Relaxed structures from a DFT study of S at the coincidence interface of Ru(0001) with bcc Ta(110)

They can include metastable forms and reference structures, such as a clean host or a free molecule. Learned potentials proposed many of the starting structures, and made any amorphous part.

A periodic cell (Ru83STa40), relaxed in r2SCAN with the first 22 atoms held:
124
Lattice="-4.0563 7.0257 0 -6.7605 -7.0257 0 -0.5443 -0.341 24.4468" pbc="T T T"
Ta -5.84 -5.061 20.402
Ta -8.843 -3.606 20.443
Ta -6.482 -2.196 20.449
Ta -9.472 -0.865 20.43
Ta -4.063 -0.865 20.43
Ta -7.08 0.648 20.432
Ta -1.671 0.648 20.432
Ta -4.488 1.965 20.402
Ta -7.491 3.42 20.443
Ta -5.131 4.83 20.449
Ru -6.695 -4.581 22.696
Ru -5.197 -2.349 22.712
Ru -7.977 -2.241 22.729
Ru -2.569 -2.241 22.729
Ru -9.255 0.135 22.736
Ru -3.846 0.135 22.736
Ru -7.994 2.344 22.735
Ru -2.585 2.344 22.735
Ru -5.344 2.445 22.696
Ru -3.846 4.677 22.712
Ru -6.494 -0.021 22.759
Ru -1.085 -0.021 22.759
Ru -6.028 -5.852 0.429
Ru -7.411 -3.512 0.42
Ru -4.699 -3.534 0.415
Ru -8.744 -1.164 0.42
Ru -6.024 -1.198 0.427
Ru -3.336 -1.163 0.419
Ru -7.359 1.153 0.446
Ru -4.675 1.174 0.43
Ru -1.95 1.153 0.447
Ru -6.059 3.515 0.422
Ru -3.346 3.493 0.416
Ru -4.673 5.828 0.429
Ru -6.027 -4.301 2.539
Ru -7.374 -1.968 2.526
Ru -4.663 -1.974 2.527
Ru -1.967 -1.967 2.532
Ru -8.719 0.375 2.535
Ru -6.012 0.366 2.537
Ru -3.312 0.375 2.536
Ru -0.604 0.368 2.541
Ru -7.377 2.715 2.533
Ru -4.676 2.724 2.535
Ru -1.969 2.714 2.533
Ru -3.312 5.05 2.529
Ru -6.006 -5.879 4.667
Ru -7.362 -3.539 4.679
Ru -4.657 -3.534 4.683
Ru -8.708 -1.202 4.672
Ru -6.005 -1.198 4.684
Ru -3.303 -1.197 4.671
Ru -7.355 1.146 4.679
Ru -4.653 1.145 4.676
Ru -1.954 1.145 4.679
Ru -6.011 3.487 4.677
Ru -3.303 3.485 4.685
Ru -4.653 5.827 4.676
Ru -6 -4.32 6.817
Ru -7.335 -2.001 6.824
Ru -4.63 -1.979 6.829
Ru -8.687 0.342 6.794
Ru -3.288 0.346 6.827
Ru -5.997 0.361 6.816
Ru -0.594 0.359 6.807
Ru -7.354 2.712 6.823
Ru -4.646 2.699 6.818
Ru -1.934 2.701 6.83
Ru -5.995 5.038 6.821
Ru -3.28 5.038 6.811
Ru -5.943 -5.885 8.878
Ru -4.662 -3.546 8.943
Ru -8.647 -1.23 8.904
Ru -5.977 -1.211 8.935
Ru -3.249 -1.222 8.94
Ru -7.356 1.149 8.905
Ru -4.63 1.131 8.922
Ru -5.997 3.468 8.932
Ru -3.296 3.472 8.913
Ru -4.621 5.792 8.93
Ru -7.338 -3.569 8.97
Ru -1.964 1.146 8.979
S -7.279 -6.622 10.613
Ru -9.932 -1.999 11.042
Ru -8.63 0.285 11.047
Ru -6.028 0.423 11.006
Ru -7.203 -2.075 11.145
Ru -4.586 -1.943 11.081
Ru -3.368 0.297 11.142
Ru -4.619 2.639 11.086
Ru -7.416 2.725 11.095
Ru -6.051 -4.517 11.199
Ru -2.022 2.793 11.165
Ru -5.895 4.953 11.155
Ta -6.985 -7.022 13.006
Ta -7.499 -4.19 13.429
Ta -5.051 -2.935 13.377
Ta -8.142 -1.411 13.379
Ta -2.716 -1.441 13.4
Ta -5.532 -0.159 13.387
Ta -8.554 1.36 13.383
Ta -3.172 1.424 13.401
Ta -6.113 2.719 13.361
Ta -3.794 4.212 13.365
Ta -5.979 -4.951 15.735
Ta -8.969 -3.558 15.739
Ta -4.088 -0.762 15.738
Ta -9.545 -0.734 15.67
Ta -7.053 0.617 15.732
Ta -1.629 0.642 15.677
Ta -4.638 2.063 15.737
Ta -7.577 3.432 15.739
Ta -5.19 4.867 15.738
Ta -6.534 -2.172 15.76
Ta -7.421 -4.297 18.051
Ta -5.006 -2.882 18.081
Ta -7.983 -1.501 18.069
Ta -2.56 -1.497 18.063
Ta -10.969 -0.065 18.05
Ta -5.561 -0.085 18.073
Ta -8.514 1.318 18.064
Ta -3.103 1.331 18.063
Ta -6.065 2.711 18.061
Ta -3.665 4.154 18.066

A periodic cell (Ru83STa40), relaxed in r2SCAN with the first 22 atoms held:
124
Lattice="-4.0563 7.0257 0 -6.7605 -7.0257 0 -0.5443 -0.341 24.4468" pbc="T T T"
Ta -5.84 -5.061 20.402
Ta -8.843 -3.606 20.443
Ta -6.482 -2.196 20.449
Ta -9.472 -0.865 20.43
Ta -4.063 -0.865 20.43
Ta -7.08 0.648 20.432
Ta -1.671 0.648 20.432
Ta -4.488 1.965 20.402
Ta -7.491 3.42 20.443
Ta -5.131 4.83 20.449
Ru -6.695 -4.581 22.696
Ru -5.197 -2.349 22.712
Ru -7.977 -2.241 22.729
Ru -2.569 -2.241 22.729
Ru -9.255 0.135 22.736
Ru -3.846 0.135 22.736
Ru -7.994 2.344 22.735
Ru -2.585 2.344 22.735
Ru -5.344 2.445 22.696
Ru -3.846 4.677 22.712
Ru -6.494 -0.021 22.759
Ru -1.085 -0.021 22.759
Ru -6.06 -5.832 0.428
Ru -7.444 -3.491 0.423
Ru -4.731 -3.516 0.412
Ru -6.06 -1.18 0.428
Ru -8.778 -1.148 0.424
Ru -3.372 -1.147 0.424
Ru -7.391 1.171 0.444
Ru -4.709 1.192 0.429
Ru -1.984 1.171 0.445
Ru -6.092 3.534 0.424
Ru -3.38 3.509 0.412
Ru -4.708 5.846 0.429
Ru -6.088 -4.27 2.536
Ru -7.436 -1.935 2.532
Ru -4.723 -1.94 2.531
Ru -2.029 -1.935 2.53
Ru -8.781 0.409 2.536
Ru -6.072 0.399 2.542
Ru -3.373 0.408 2.534
Ru -0.665 0.4 2.537
Ru -7.437 2.746 2.531
Ru -2.029 2.746 2.533
Ru -4.738 2.754 2.534
Ru -3.373 5.084 2.528
Ru -6.099 -5.828 4.67
Ru -7.452 -3.492 4.677
Ru -4.744 -3.487 4.679
Ru -8.805 -1.147 4.679
Ru -6.094 -1.148 4.678
Ru -3.397 -1.149 4.683
Ru -7.447 1.196 4.676
Ru -4.747 1.195 4.683
Ru -2.047 1.193 4.674
Ru -6.1 3.532 4.688
Ru -3.398 3.534 4.669
Ru -4.749 5.877 4.673
Ru -6.097 -4.263 6.811
Ru -7.453 -1.927 6.806
Ru -4.762 -1.926 6.834
Ru -2.054 -1.927 6.814
Ru -8.818 0.435 6.8
Ru -6.123 0.419 6.83
Ru -3.41 0.416 6.826
Ru -0.717 0.431 6.809
Ru -7.473 2.762 6.837
Ru -4.75 2.759 6.828
Ru -2.064 2.768 6.82
Ru -3.424 5.095 6.801
Ru -6.153 -5.813 8.91
Ru -7.462 -3.522 8.919
Ru -3.408 -1.152 8.92
Ru -8.858 -1.116 8.87
Ru -7.497 1.215 8.95
Ru -4.781 1.191 8.937
Ru -2.091 1.237 8.936
Ru -6.114 3.523 8.929
Ru -3.422 3.557 8.939
Ru -4.781 5.91 8.908
Ru -4.774 -3.465 8.961
Ru -6.113 -1.125 8.971
S -7.605 -1.952 10.609
Ru -2 -1.974 11.008
Ru -8.937 0.433 11.042
Ru -3.464 5.191 11.046
Ru -4.699 -1.86 11.141
Ru -3.482 0.381 11.077
Ru -0.801 0.5 11.11
Ru -4.712 2.707 11.094
Ru -7.485 2.808 11.112
Ru -6.023 -4.367 11.169
Ru -6.169 0.528 11.153
Ru -2.045 2.927 11.205
Ta -7.815 -1.59 13.023
Ta -7.3 -4.412 13.422
Ta -4.858 -3.016 13.394
Ta -2.528 -1.444 13.388
Ta -10.741 -0.183 13.379
Ta -5.339 -0.155 13.41
Ta -8.3 1.217 13.37
Ta -2.957 1.317 13.383
Ta -5.986 2.728 13.372
Ta -3.527 4.054 13.369
Ta -5.833 -5.056 15.738
Ta -8.819 -3.661 15.727
Ta -6.414 -2.242 15.681
Ta -9.33 -0.857 15.657
Ta -3.965 -0.831 15.741
Ta -6.911 0.559 15.743
Ta -4.513 2.003 15.74
Ta -7.46 3.375 15.741
Ta -5.042 4.803 15.727
Ta -1.505 0.57 15.76
Ta -7.354 -4.342 18.048
Ta -4.953 -2.92 18.065
Ta -7.908 -1.544 18.05
Ta -2.496 -1.529 18.075
Ta -10.891 -0.113 18.062
Ta -5.499 -0.113 18.062
Ta -8.448 1.284 18.071
Ta -3.048 1.289 18.081
Ta -6.004 2.7 18.059
Ta -3.593 4.113 18.063

A periodic cell (Ru83STa40), relaxed in r2SCAN with the first 22 atoms held:
124
Lattice="-4.0563 7.0257 0 -6.7605 -7.0257 0 -0.5443 -0.341 24.4468" pbc="T T T"
Ta -5.84 -5.061 20.402
Ta -8.843 -3.606 20.443
Ta -6.482 -2.196 20.449
Ta -9.472 -0.865 20.43
Ta -4.063 -0.865 20.43
Ta -7.08 0.648 20.432
Ta -1.671 0.648 20.432
Ta -4.488 1.965 20.402
Ta -7.491 3.42 20.443
Ta -5.131 4.83 20.449
Ru -6.695 -4.581 22.696
Ru -5.197 -2.349 22.712
Ru -7.977 -2.241 22.729
Ru -2.569 -2.241 22.729
Ru -9.255 0.135 22.736
Ru -3.846 0.135 22.736
Ru -7.994 2.344 22.735
Ru -2.585 2.344 22.735
Ru -5.344 2.445 22.696
Ru -3.846 4.677 22.712
Ru -6.494 -0.021 22.759
Ru -1.085 -0.021 22.759
Ru -6.055 -5.862 0.428
Ru -7.44 -3.523 0.419
Ru -4.728 -3.543 0.415
Ru -8.775 -1.175 0.42
Ru -6.055 -1.209 0.427
Ru -3.366 -1.175 0.424
Ru -7.388 1.14 0.443
Ru -1.979 1.141 0.446
Ru -4.704 1.164 0.429
Ru -6.089 3.504 0.42
Ru -3.376 3.483 0.417
Ru -4.703 5.817 0.427
Ru -6.081 -4.321 2.534
Ru -7.428 -1.986 2.528
Ru -4.717 -1.993 2.529
Ru -2.021 -1.985 2.53
Ru -6.067 0.348 2.536
Ru -0.656 0.348 2.538
Ru -8.774 0.356 2.54
Ru -3.367 0.357 2.533
Ru -7.432 2.694 2.531
Ru -4.731 2.706 2.534
Ru -2.022 2.695 2.531
Ru -3.365 5.034 2.534
Ru -6.087 -5.906 4.679
Ru -7.436 -3.57 4.681
Ru -4.738 -3.569 4.695
Ru -8.789 -1.227 4.673
Ru -6.085 -1.226 4.682
Ru -3.385 -1.227 4.676
Ru -7.443 1.119 4.677
Ru -4.741 1.116 4.668
Ru -2.032 1.118 4.673
Ru -6.09 3.456 4.678
Ru -3.385 3.457 4.679
Ru -4.736 5.804 4.678
Ru -6.097 -4.379 6.838
Ru -7.434 -2.041 6.807
Ru -4.745 -2.019 6.82
Ru -2.037 -2.034 6.807
Ru -8.818 0.31 6.825
Ru -6.12 0.321 6.823
Ru -3.403 0.32 6.81
Ru -0.697 0.341 6.814
Ru -4.758 2.649 6.815
Ru -7.454 2.665 6.832
Ru -2.037 2.664 6.813
Ru -3.393 5.006 6.806
Ru -7.443 -3.61 8.94
Ru -4.765 -3.585 8.946
Ru -8.773 -1.271 8.887
Ru -3.366 -1.265 8.9
Ru -6.122 -1.245 8.931
Ru -7.522 1.085 8.933
Ru -4.795 1.057 8.92
Ru -2.092 1.106 8.914
Ru -6.104 3.397 8.923
Ru -3.42 3.425 8.913
Ru -4.78 5.807 8.91
Ru -6.122 -5.974 8.984
S -3.587 4.917 10.724
Ru -4.7 -1.94 11.037
Ru -3.469 0.265 11.045
Ru -2.086 2.701 11.049
Ru -6.05 -4.511 11.129
Ru -6.332 0.307 11.097
Ru -4.795 2.472 11.131
Ru -7.494 2.69 11.077
Ru -5.977 4.876 11.098
Ru -7.254 -2.165 11.155
Ru -0.915 0.467 11.171
Ru -9.095 -0.135 11.27
Ta -3.51 4.366 13.132
Ta -8.311 1.461 13.332
Ta -2.986 1.557 13.34
Ta -7.338 -4.153 13.365
Ta -4.902 -2.841 13.371
Ta -2.507 -1.268 13.353
Ta -5.322 0.025 13.371
Ta -5.955 2.903 13.372
Ta -7.813 -1.297 13.461
Ta -10.775 0.111 13.465
Ta -5.834 -4.885 15.745
Ta -8.834 -3.481 15.677
Ta -9.356 -0.671 15.743
Ta -3.949 -0.672 15.724
Ta -6.901 0.718 15.745
Ta -1.52 0.728 15.746
Ta -4.499 2.144 15.729
Ta -7.447 3.539 15.712
Ta -5.023 4.947 15.676
Ta -6.378 -2.096 15.753
Ta -5.995 2.772 18.04
Ta -7.358 -4.26 18.052
Ta -4.937 -2.844 18.07
Ta -7.903 -1.463 18.072
Ta -2.489 -1.449 18.054
Ta -10.897 -0.028 18.066
Ta -5.486 -0.035 18.071
Ta -8.439 1.372 18.083
Ta -3.038 1.379 18.069
Ta -3.591 4.193 18.052

A periodic cell (Ru83STa40), relaxed in r2SCAN with the first 22 atoms held:
124
Lattice="-4.0563 7.0257 0 -6.7605 -7.0257 0 -0.5443 -0.341 24.4468" pbc="T T T"
Ta -5.84 -5.061 20.402
Ta -8.843 -3.606 20.443
Ta -6.482 -2.196 20.449
Ta -9.472 -0.865 20.43
Ta -4.063 -0.865 20.43
Ta -7.08 0.648 20.432
Ta -1.671 0.648 20.432
Ta -4.488 1.965 20.402
Ta -7.491 3.42 20.443
Ta -5.131 4.83 20.449
Ru -6.695 -4.581 22.696
Ru -5.197 -2.349 22.712
Ru -7.977 -2.241 22.729
Ru -2.569 -2.241 22.729
Ru -9.255 0.135 22.736
Ru -3.846 0.135 22.736
Ru -7.994 2.344 22.735
Ru -2.585 2.344 22.735
Ru -5.344 2.445 22.696
Ru -3.846 4.677 22.712
Ru -6.494 -0.021 22.759
Ru -1.085 -0.021 22.759
Ru -6.046 -5.846 0.429
Ru -7.429 -3.505 0.423
Ru -4.717 -3.528 0.417
Ru -8.763 -1.158 0.421
Ru -6.044 -1.194 0.427
Ru -3.354 -1.157 0.419
Ru -7.377 1.158 0.447
Ru -4.694 1.181 0.426
Ru -1.969 1.158 0.442
Ru -6.077 3.52 0.422
Ru -3.366 3.498 0.415
Ru -4.692 5.833 0.428
Ru -6.062 -4.29 2.534
Ru -7.409 -1.955 2.53
Ru -4.697 -1.964 2.528
Ru -2 -1.956 2.529
Ru -8.755 0.385 2.536
Ru -6.046 0.376 2.536
Ru -3.347 0.385 2.541
Ru -0.637 0.376 2.538
Ru -7.411 2.724 2.529
Ru -4.711 2.734 2.534
Ru -2.003 2.725 2.53
Ru -3.345 5.062 2.528
Ru -6.059 -5.863 4.669
Ru -7.409 -3.521 4.685
Ru -4.71 -3.523 4.678
Ru -8.765 -1.183 4.682
Ru -6.056 -1.178 4.684
Ru -3.354 -1.186 4.674
Ru -7.415 1.161 4.676
Ru -4.709 1.164 4.669
Ru -2.004 1.162 4.67
Ru -6.062 3.498 4.681
Ru -3.359 3.505 4.689
Ru -4.704 5.843 4.686
Ru -6.054 -4.314 6.825
Ru -7.395 -1.968 6.815
Ru -4.701 -1.961 6.82
Ru -1.986 -1.98 6.815
Ru -8.777 0.377 6.826
Ru -6.077 0.379 6.814
Ru -3.362 0.376 6.807
Ru -0.663 0.385 6.811
Ru -7.421 2.722 6.83
Ru -4.709 2.705 6.829
Ru -2.009 2.735 6.813
Ru -3.362 5.06 6.827
Ru -6.112 -5.895 8.946
Ru -7.392 -3.543 8.919
Ru -4.717 -3.492 8.947
Ru -8.734 -1.203 8.897
Ru -6.052 -1.164 8.931
Ru -3.307 -1.192 8.877
Ru -4.718 1.115 8.916
Ru -7.459 1.165 8.932
Ru -2.038 1.191 8.871
Ru -6.046 3.456 8.928
Ru -4.718 5.852 8.94
Ru -3.372 3.499 8.951
Ru -8.885 0.306 11.046
Ru -6.034 -4.386 11.101
Ru -7.251 -2.076 11.062
Ru -10.056 -1.883 11.057
Ru -4.588 -1.794 11.105
S -3.422 0.215 11.125
Ru -7.429 2.753 11.054
Ru -1.987 2.861 11.073
Ru -5.809 4.789 11.126
Ru -6.339 0.378 11.153
Ru -1.005 0.403 11.152
Ru -4.635 2.471 11.156
Ta -4.991 -2.92 13.346
Ta -3.008 1.354 13.343
Ta -7.403 -4.293 13.363
Ta -2.573 -1.461 13.361
Ta -8.002 -1.426 13.357
Ta -10.824 -0.121 13.372
Ta -5.45 -0.117 13.43
Ta -8.421 1.365 13.359
Ta -6.046 2.723 13.372
Ta -3.635 4.082 13.354
Ta -5.912 -4.979 15.72
Ta -8.868 -3.591 15.73
Ta -6.458 -2.175 15.73
Ta -9.423 -0.776 15.722
Ta -4.01 -0.787 15.723
Ta -6.972 0.618 15.748
Ta -1.568 0.622 15.724
Ta -4.54 2.042 15.722
Ta -7.518 3.429 15.718
Ta -5.101 4.842 15.731
Ta -7.382 -4.308 18.046
Ta -6.027 2.716 18.046
Ta -4.973 -2.891 18.068
Ta -7.936 -1.507 18.067
Ta -2.526 -1.508 18.063
Ta -10.928 -0.081 18.061
Ta -5.515 -0.084 18.065
Ta -8.476 1.32 18.072
Ta -3.065 1.319 18.069
Ta -3.623 4.136 18.066

A periodic cell (Ru83STa40), relaxed in r2SCAN with the first 22 atoms held:
124
Lattice="-4.0563 7.0257 0 -6.7605 -7.0257 0 -0.5443 -0.341 24.4468" pbc="T T T"
Ta -5.84 -5.061 20.402
Ta -8.843 -3.606 20.443
Ta -6.482 -2.196 20.449
Ta -9.472 -0.865 20.43
Ta -4.063 -0.865 20.43
Ta -7.08 0.648 20.432
Ta -1.671 0.648 20.432
Ta -4.488 1.965 20.402
Ta -7.491 3.42 20.443
Ta -5.131 4.83 20.449
Ru -6.695 -4.581 22.696
Ru -5.197 -2.349 22.712
Ru -7.977 -2.241 22.729
Ru -2.569 -2.241 22.729
Ru -9.255 0.135 22.736
Ru -3.846 0.135 22.736
Ru -7.994 2.344 22.735
Ru -2.585 2.344 22.735
Ru -5.344 2.445 22.696
Ru -3.846 4.677 22.712
Ru -6.494 -0.021 22.759
Ru -1.085 -0.021 22.759
Ru -6.045 -5.836 0.427
Ru -7.428 -3.496 0.422
Ru -4.716 -3.519 0.414
Ru -6.044 -1.185 0.427
Ru -8.763 -1.15 0.419
Ru -3.354 -1.149 0.419
Ru -7.376 1.167 0.443
Ru -4.693 1.19 0.423
Ru -1.968 1.169 0.444
Ru -6.076 3.53 0.419
Ru -3.364 3.507 0.41
Ru -4.692 5.843 0.427
Ru -6.061 -4.276 2.531
Ru -7.408 -1.939 2.525
Ru -4.695 -1.948 2.523
Ru -1.999 -1.939 2.525
Ru -8.753 0.402 2.531
Ru -6.044 0.393 2.532
Ru -3.344 0.401 2.529
Ru -0.638 0.393 2.535
Ru -7.41 2.74 2.525
Ru -2.002 2.74 2.529
Ru -4.708 2.751 2.538
Ru -3.344 5.079 2.524
Ru -6.056 -5.84 4.672
Ru -7.409 -3.499 4.673
Ru -4.708 -3.497 4.67
Ru -8.757 -1.155 4.674
Ru -6.055 -1.158 4.669
Ru -3.352 -1.158 4.67
Ru -7.408 1.184 4.679
Ru -4.703 1.187 4.663
Ru -2 1.186 4.682
Ru -6.059 3.526 4.671
Ru -3.353 3.529 4.67
Ru -4.699 5.87 4.682
Ru -6.061 -4.277 6.817
Ru -7.397 -1.941 6.811
Ru -4.699 -1.929 6.811
Ru -1.99 -1.944 6.808
Ru -8.76 0.406 6.818
Ru -6.053 0.421 6.813
Ru -3.35 0.403 6.81
Ru -0.661 0.416 6.817
Ru -7.418 2.752 6.808
Ru -4.705 2.751 6.816
Ru -2.006 2.758 6.823
Ru -3.346 5.095 6.816
Ru -6.07 -5.843 8.917
Ru -7.418 -3.505 8.94
Ru -4.733 -3.475 8.906
Ru -8.715 -1.164 8.902
Ru -3.315 -1.175 8.895
Ru -6.043 -1.125 8.915
Ru -7.434 1.216 8.925
Ru -4.705 1.207 8.901
Ru -2.041 1.21 8.927
Ru -6.056 3.506 8.904
Ru -3.39 3.561 8.902
Ru -4.691 5.879 8.922
Ru -4.651 -1.9 11.036
Ru -6.04 -4.334 11.06
Ru -7.267 -1.95 11.069
Ru -10.048 -1.812 11.054
Ru -3.302 0.227 11.09
Ru -8.798 0.347 11.058
Ru -6.117 0.548 11.074
Ru -0.705 0.491 11.058
Ru -7.52 2.793 11.063
Ru -2.121 2.812 11.137
Ru -5.892 4.947 11.051
S -4.371 2.208 11.546
Ta -6.051 2.682 13.315
Ta -7.389 -4.332 13.351
Ta -4.987 -2.982 13.355
Ta -8.044 -1.495 13.385
Ta -2.61 -1.524 13.37
Ta -10.843 -0.177 13.375
Ta -5.438 -0.207 13.366
Ta -8.418 1.306 13.371
Ta -3.65 4.045 13.352
Ta -2.955 1.249 13.485
Ta -5.914 -5.02 15.729
Ta -8.883 -3.646 15.722
Ta -6.469 -2.227 15.736
Ta -9.434 -0.822 15.727
Ta -4.023 -0.83 15.727
Ta -6.979 0.567 15.737
Ta -4.572 1.992 15.738
Ta -7.525 3.378 15.725
Ta -5.108 4.788 15.739
Ta -1.548 0.552 15.774
Ta -7.387 -4.331 18.055
Ta -4.98 -2.913 18.067
Ta -7.946 -1.536 18.067
Ta -2.531 -1.541 18.072
Ta -10.93 -0.107 18.073
Ta -5.526 -0.11 18.066
Ta -8.48 1.298 18.067
Ta -3.073 1.291 18.079
Ta -6.033 2.687 18.05
Ta -3.628 4.106 18.071

A periodic cell (Ru83STa40), relaxed in r2SCAN with the first 22 atoms held:
124
Lattice="-4.0563 7.0257 0 -6.7605 -7.0257 0 -0.5443 -0.341 24.4468" pbc="T T T"
Ta -5.84 -5.061 20.402
Ta -8.843 -3.606 20.443
Ta -6.482 -2.196 20.449
Ta -9.472 -0.865 20.43
Ta -4.063 -0.865 20.43
Ta -7.08 0.648 20.432
Ta -1.671 0.648 20.432
Ta -4.488 1.965 20.402
Ta -7.491 3.42 20.443
Ta -5.131 4.83 20.449
Ru -6.695 -4.581 22.696
Ru -5.197 -2.349 22.712
Ru -7.977 -2.241 22.729
Ru -2.569 -2.241 22.729
Ru -9.255 0.135 22.736
Ru -3.846 0.135 22.736
Ru -7.994 2.344 22.735
Ru -2.585 2.344 22.735
Ru -5.344 2.445 22.696
Ru -3.846 4.677 22.712
Ru -6.494 -0.021 22.759
Ru -1.085 -0.021 22.759
Ru -6.047 -5.854 0.429
Ru -7.432 -3.515 0.418
Ru -4.719 -3.535 0.414
Ru -8.765 -1.168 0.422
Ru -6.046 -1.2 0.426
Ru -3.357 -1.167 0.422
Ru -7.378 1.15 0.443
Ru -4.696 1.172 0.428
Ru -1.97 1.152 0.442
Ru -6.079 3.512 0.421
Ru -3.367 3.49 0.409
Ru -4.694 5.826 0.425
Ru -6.066 -4.307 2.531
Ru -7.413 -1.97 2.523
Ru -4.7 -1.978 2.524
Ru -2.004 -1.971 2.523
Ru -8.759 0.37 2.532
Ru -6.049 0.363 2.537
Ru -3.35 0.371 2.528
Ru -0.64 0.362 2.534
Ru -7.414 2.708 2.531
Ru -4.713 2.719 2.53
Ru -2.005 2.71 2.538
Ru -3.348 5.048 2.524
Ru -6.062 -5.887 4.68
Ru -7.413 -3.549 4.673
Ru -4.709 -3.545 4.673
Ru -8.769 -1.205 4.684
Ru -6.061 -1.202 4.672
Ru -3.359 -1.206 4.67
Ru -7.415 1.137 4.676
Ru -4.711 1.141 4.679
Ru -2.006 1.138 4.668
Ru -6.063 3.477 4.676
Ru -3.361 3.482 4.668
Ru -4.708 5.821 4.672
Ru -6.056 -4.339 6.82
Ru -7.409 -2 6.808
Ru -4.714 -1.994 6.808
Ru -1.999 -2.003 6.806
Ru -8.776 0.341 6.823
Ru -3.373 0.344 6.804
Ru -6.073 0.355 6.819
Ru -0.669 0.354 6.813
Ru -7.415 2.694 6.821
Ru -4.701 2.692 6.824
Ru -2.012 2.691 6.82
Ru -3.358 5.035 6.817
Ru -6.097 -5.907 8.933
Ru -7.412 -3.605 8.888
Ru -4.711 -3.536 8.92
Ru -8.752 -1.245 8.911
Ru -6.075 -1.217 8.924
Ru -3.343 -1.243 8.892
Ru -7.444 1.137 8.917
Ru -4.726 1.106 8.941
Ru -2.043 1.141 8.889
Ru -6.046 3.436 8.927
Ru -3.346 3.47 8.911
Ru -4.719 5.821 8.921
Ru -3.44 0.244 11.04
Ru -8.822 0.326 11.047
Ru -5.989 4.958 11.035
Ru -5.947 -4.402 11.086
Ru -7.355 -2.137 11.055
Ru -4.686 -1.921 11.058
Ru -6.197 0.344 11.078
Ru -0.826 0.441 11.07
Ru -4.632 2.589 11.146
Ru -7.438 2.735 11.066
Ru -3.386 5.254 11.11
S -2.349 3.2 11.494
Ta -7.374 -4.218 13.306
Ta -4.965 -2.884 13.371
Ta -7.975 -1.353 13.374
Ta -2.564 -1.37 13.362
Ta -5.371 -0.061 13.387
Ta -10.806 -0.019 13.389
Ta -8.406 1.404 13.369
Ta -2.991 1.41 13.352
Ta -6.042 2.797 13.356
Ta -3.684 4.198 13.459
Ta -5.898 -4.94 15.729
Ta -8.854 -3.553 15.728
Ta -6.446 -2.145 15.728
Ta -9.413 -0.738 15.73
Ta -4.002 -0.743 15.724
Ta -6.951 0.652 15.741
Ta -1.56 0.661 15.736
Ta -4.538 2.085 15.725
Ta -7.508 3.462 15.733
Ta -5.115 4.895 15.764
Ta -7.38 -4.289 18.05
Ta -4.973 -2.876 18.065
Ta -7.925 -1.488 18.065
Ta -2.523 -1.491 18.073
Ta -10.925 -0.056 18.068
Ta -5.509 -0.061 18.066
Ta -8.473 1.335 18.072
Ta -3.061 1.343 18.071
Ta -6.025 2.73 18.054
Ta -3.618 4.158 18.076
